Calculated properties

a shorted capacitor of polar (Pca21) Hf0.5Zr0.5O2 (001) between W(110) electrodes, 8 cation planes thick, ordered alloy, bcc W strained to fit the film, abrupt single-domain model, polarization counted from cubic fluorite, with 1/6 O removed for each outermost cation at its top interface, polarized away from the top interface; HSE06 band edges on the r2SCAN+rVV10 line-up (remark: this method missed its lab check); electron Schottky barrier height with polarization pointing away from the interface 2.00 eV; electron SBH at the interface on the head side of the polarization vector 2.33 eV; depth of the valence-band maximum below the electrode Fermi level (P away from the interface) 3.78 eV; hole Schottky barrier height with polarization pointing toward the interface 3.45 eV
a shorted capacitor of tetragonal (P4mm) PbTiO3 (001) between Pt(001) electrodes, 17 cation planes thick, ending in TiO2, fcc Pt strained to fit the film, abrupt single-domain model, with Zr in place of all the outermost cations at its top interface, polarized toward the top interface; r2SCAN+rVV10 (remark: the same calculation in HSE06 missed its lab check; a band edge is near the Fermi level in r2SCAN+rVV10, so carriers may spill into the film); electron Schottky barrier height with polarization pointing away from the interface 1.08 eV; electron SBH at the interface on the head side of the polarization vector 1.82 eV; depth of the valence-band maximum below the electrode Fermi level (P away from the interface) 0.99 eV; hole Schottky barrier height with polarization pointing toward the interface 0.25 eV